DFT results

r2SCAN+SOC predicts that arsenic incorporated on the gold sublattice in β-AuTi3 [#223] (on 1 of 8 sublattice sites) has an average DOS within approximately ±0.4 eV of the Fermi level of 0.943 states/eV per atom. DFT-HSE06 predicts that a neutral indium-site vacancy in monoclinic In2Ag6Au [#12] (simulation box of 36 atoms) has an average DOS within approximately ±0.4 eV of the Fermi level of 0.255 states/eV per atom.